The reaction 1/2 N2(g) → N(surface) on N-covered W(110) at a coverage of 7.1 N atoms/nm², starting from the clean surface (0.85 nm² supercell) was studied in r²SCAN+rVV10 (remark: this method missed its lab check), where its average reaction energy from zero to this coverage equals -2.02 eV and its interval-averaged reaction energy (coverage from 4.7/nm² to the current coverage) equals -1.71 eV.
Within RPBE//r²SCAN+rVV10, the reaction NH3(g) → N(surface) + 3/2 H2(g) on reconstructed clean C54-TiSi₂(001) after adsorption of 5.1 N per nm² (1.57 nm² supercell) (remark: not checked against measurements; a rebuilt layer, which a real surface needn't reach) is found to have an average reaction energy from zero to this coverage of -0.19 eV.
Within r²SCAN+rVV10, the reaction 2 N(surface) + 3/2 O2(g) → 3 O(surface) + N2(g) on initially bare GaN(10-10), after replacing 2 N by 3 O at 3.0 places per nm² (0.99 nm² cell) (remark: not checked against measurements) is found to have an average reaction energy from zero to this coverage of -8.55 eV.
The reaction I(g) → I(surface) on initially bare 4H-SiC(11-20), after adsorbing 1.9 I per nm² (1.07 nm² cell) was studied in RPBE//r²SCAN+rVV10 (remark: r2SCAN+rVV10 missed its lab check on metals), where its average reaction energy from zero to this coverage equals -1.97 eV.